First-principles data

adsorbed acetylacetonato complex AlH₂(acac) on Mo(110), acac: acetylacetonate by detailed balance with unit sticking on r2SCAN+rVV10//rev-vdW-DF2 (remark: the same calculation in rev-vdW-DF2 missed its lab check on binding energies; some starts fell apart, so it may be short-lived) => log10 k_des (s⁻¹) at 200 °C -22.4, log10 k_des (s⁻¹) at 300 °C -15.1, log10 k_des (s⁻¹) at 400 °C -10.0